At the PW6B95-D3(BJ)//ωB97X-D3(BJ) level, the gas-phase reaction HfCpCl3 + B(OH)(OSiH3)2 → Hf(OB(OSiH3)2)Cl3 + CpH (second reactant: a molecular model of boron's hydroxyl; surface modeled: silica) (remark: not checked against measurements) shows a reaction enthalpy at 298 K of 32.0 kJ/mol.
At the ωB97M(2)//PBE0-D3(BJ) level, the gas-phase reaction AlClF2 → AlClF + F (remark: not checked against measurements) shows a reaction enthalpy at 298 K of 634.4 kJ/mol.
According to optB88-vdW//PBE0-D3(BJ), the gas-phase reaction CH3C(CH2)NCH2 → CH2CNCH2 + CH3 (remark: not checked against measurements) has a reaction enthalpy at 298 K of 337.6 kJ/mol.
According to PBE0-D3(BJ), the gas-phase reaction Pt(CH3)3Cp → Pt(CH3)2 + cyclo[CH(CH3)CHCHCHCH] (remark: not checked against measurements) has a reaction enthalpy at 298 K of 141.3 kJ/mol and a reaction entropy at 298 K and 1 bar of 168 J/(mol K).
According to PBE0-D3(BJ), the gas-phase reaction SnH3(SH) → SnH2 + H2S (remark: not checked against measurements) has a reaction enthalpy at 298 K of 136.9 kJ/mol and a reaction entropy at 298 K and 1 bar of 134 J/(mol K).
According to r2SCAN-D4//PBE0-D3(BJ), the gas-phase reaction Zn(C2H5)(dmap) → ZnH(C2H5) + CH3N(CH3)CH2C(CH3)O (dmap: 1-dimethylamino-2-propoxide) (remark: not checked against measurements) has a reaction enthalpy at 298 K of 151.9 kJ/mol.
According to ωB97M(2)//PBE0-D3(BJ), the gas-phase reaction W((CH3)3CN)2(N(CH3)2)2 → W(CH3C(CH3)N)((CH3)3CN)(N(CH3)2)2 + CH3 (remark: not checked against measurements) has a reaction enthalpy at 298 K of 313.7 kJ/mol.
According to r2SCAN-D4//PBE0-D3(BJ), the gas-phase reaction Ca(iPr-amd)2 + H2O → Ca(OH)(iPr-amd) + HiPr-amd (iPr-amd: N,N'-diisopropylacetamidinato) (remark: not checked against measurements) has a reaction enthalpy at 298 K of 37.7 kJ/mol.
According to PW6B95-D3(BJ)//ωB97X-D3(BJ), the vapor-phase addition reaction between Ta((CH3)3CN)(N(CH3)2)3 and NH3 that yields Ta((CH3)3CNH)(N(CH3)2)3(NH2) (remark: not checked against measurements) has a reaction enthalpy at 298 K of -38.1 kJ/mol.
At the ωB97M-V//PBE0-D3(BJ) level, the gas-phase reaction SiMe3(NMe2) + NH3 → SiMe2(NH2)(NMe2) + CH4 shows a reaction enthalpy at 298 K of -65.9 kJ/mol, a Gibbs energy of reaction at 298 K and 1 bar of -64 kJ/mol, a Gibbs energy of reaction at 500 K and 1 bar of -62 kJ/mol and a Gibbs energy of reaction at 700 K and 1 bar of -61 kJ/mol.
At the CCSD(T)//ωB97X-D3(BJ) level, the insertion InCl3(g) + SiF2(g) → In(SiClF2)Cl2(g) shows a reaction enthalpy at 298 K of -153.0 kJ/mol.
At the PW6B95-D3(BJ)//ωB97X-D3(BJ) level, the gas-phase abstraction MoO2(acac)2 + H → MoO2(CH3C(O)CHC(CH2)O)(acac) + H2 (acac: acetylacetonate) (remark: the same calculation in ωB97M-V missed its lab check on transition metals' reaction enthalpies) shows a reaction enthalpy at 298 K of -49.6 kJ/mol.